Calculated properties

When K3Yb(SO4)3 (space group Cc) is calculated with r2SCAN, the Pugh ratio (K/G) is 1.83, the vl is 4.24 km s⁻¹, the transverse wave speed cT is 2.38 km s⁻¹, the average sound speed v_avg is 2.65 km s⁻¹, the θ_Debye is 319 K and the minimum lattice thermal conductivity is 0.82 W/m-K.